Formula  Space group  Case  Functional  Result  lab value
ordered Ga0.4Al0.6As0.6Sb0.4  Imm2  -  r2SCAN  conduction-band effective mass 0.13 m0  -
CdZn2O3  I4/mmm  -  PBEsol  density of states N(E) averaged over approximately E_F ± 0.2 eV 0.036 states/eV per atom  -
Cs2 F6 Na1 Ti1  Fm-3m  (110)-oriented surface, thickness t = 6.2 Å  r2SCAN  average nearest-neighbor distance ⟨d_NN⟩ 2.183 angstrom; z_max − z_min of the slab's atomic positions 5.576 angstrom; shortest interatomic contact 1.905 angstrom  -
Be1 Te2 Zn1  P3m1  (11-20)-oriented surface, thickness t = 8.2 Å  r2SCAN+rVV10  conduction band minimum below the vacuum level 3.13 eV  -
In4HgSeTe2  P2/m  -  LDA  density of states N(E) averaged over approximately E_F ± 0.4 eV 0.360 states/eV per atom  -
In5SnSb2AsTe  P1  -  PET-OMat-S (machine-learned potential)  incompressibility 37 GPa  -
Pb1 S3 Sn1  Pnma  Al_Sn, 1 in every 8 substituted  rVV10  calculated largest eigenvalue gap in the neighborhood of the Fermi level 0.733 eV; calculated E_LUMO − E_HOMO 0.000 eV  undoped Pb1 S3 Sn1 (orthorhombic, Pnma): band gap 1.05 eV
Al1 Ga1 Pt1 Sc1  Cmc21  -  r2SCAN+SOC  average volume per atom 17.0 Å3/atom  -
Ca1 Pt4 Sn2 Y1  P-6m2  Ag_Pt (next to 3 Ca, 4 Pt, 3 Sn and 1 Y), 1 in every 16 substituted  r2SCAN  length of lattice vector a 4.542 angstrom; cell parameter along the c axis 9.149 angstrom; average of the 11 shortest interatomic distances from the doping site 3.008 angstrom; per-atom volume change ΔV/V_0 0.681 %  -
Co1 In1 Ni1 Sb1  P21  -  r2SCAN+rVV10  density of states N(E) averaged over approximately E_F ± 0.2 eV 0.548 states/eV per atom  -
Sb6Se4Te5  C2/m  Br substituting for Se (3-fold site), 1 in 12  r2SCAN+D3(BJ)  substitution energy -0.21 eV  -
In2AlAs3  Cmc21  (110) surface, 8.2 Å film  HSE06  surface energy per unit area 0.53 J m⁻²  -
SrPdBi2O6  R3  -  DSH  calculated largest eigenvalue gap in the neighborhood of the Fermi level 2.725 eV; calculated E_LUMO − E_HOMO 2.725 eV  -
Cu4 La1 Sc1  Cmmm  Fe_Cu, 1 in every 16 substituted  HSE12s  density of states N(E) averaged over approximately E_F ± 0.4 eV 0.577 states/eV per atom; spin polarization ratio near the Fermi energy -2.77 %; total spin magnetic moment of the cell 2.661 Bohr magnetons; largest atomic spin magnetic moment 3.187 Bohr magnetons  -
ordered Rb2Se0.5Te0.5  R-3m  -  PBEsol  low-frequency dielectric constant 6.2  -
Au2 Ge2 Sr1  P4/nmm  (110)-oriented surface, thickness t = 8.9 Å  OFR2  E_vac − E_F 3.84 eV  -